r²SCAN+D4 predicts that AuAsTe (space group Pca21) has a net spin moment of 0.00 μB/atom.

r2SCAN gives orthorhombic Lu₂MnPd₂ (space group Cmce) a net spin moment of 0.00 μB/atom.

r2SCAN predicts that orthorhombic Al₂O₄V (space group Imma) has a net spin moment of 0.00 μB/atom.

r2SCAN gives hexagonal CoGd₃Rh₂Sn₃ (space group P6̄2m) a net spin moment of 2.47 μB/atom.

r2SCAN gives monoclinic F₃IrO (space group Cc) a net spin moment of 0.00 μB/atom.

r2SCAN gives Tl2HfS3 (space group P21/m) a net spin moment of 0.00 μB/atom.

r2SCAN gives Sr3Co3O8 (space group P-3) a net spin moment of 0.50 μB/atom.

r²SCAN+rVV10 gives SmBi2O4Br (space group P4/mmm) (remark: 4f moments left out) a net spin moment of 0.00 μB/atom.

r2SCAN gives tetragonal Be₂N₂OSi (space group I4̄m2) a net spin moment of 0.00 μB/atom.

r2SCAN predicts that rhombohedral HgLi₄NiO₄ (space group R3̄m) has a net spin moment of 0.00 μB/atom.

r2SCAN gives orthorhombic Ca₂Pd₂Zn (space group Immm) a net spin moment of 0.00 μB/atom.

PBEsol gives cubic BeF₄Li₂ (space group Fd3̄m) a net spin moment of 0.00 μB/atom.